Calculated properties

(2×1)-reconstructed Si(100) surface with each dimer atom capped by one H, Sb atom (in C4H12N2Sb; bonded to 2 N, and to Si of the surface) of the adsorbed product of the step Si-H* + Sb(NMe2)3 → Si-Sb(NMe2)2* + HNMe2, 0.85 nm⁻² coverage by PBEsol ΔSCF on r²SCAN+rVV10 geometries (remark: not checked against measurements; the product may have lower forms; less sure, as electrons probably drifted into a level that the hole pulls down) => core-level Sb 3d5/2 binding-energy shift (relative to Sb bonded to 3 N in gaseous Sb(NMe2)3) -1.37 eV
amorphous SiO2 with 4.1 OH per nm², Sb atom (in C2H5OSb; bonded to O, and to 2 O of the surface) of the adsorbed product of the step O-H* + O-Sb(OEt)2* → (O)2Sb(OEt)* + EtOH (earlier: Sb(OEt)3 binds at O-H and loses OEt as EtOH), coverage 0.69 per nm² by r²SCAN ΔSCF on r²SCAN+rVV10 geometries (remark: not checked against measurements; one small patch, and a learned potential made the glass; the surface is metastable, as it has a lower form; the product may have lower forms; less sure, as electrons probably drifted into a level that the hole pulls down) => core-level Sb 3d5/2 binding-energy shift (relative to Sb bonded to 3 O in gaseous Sb(OEt)3) 0.51 eV, final-state (screening) part of the Sb 3d5/2 shift (relative to Sb bonded to 3 O in gaseous Sb(OEt)3) -0.48 eV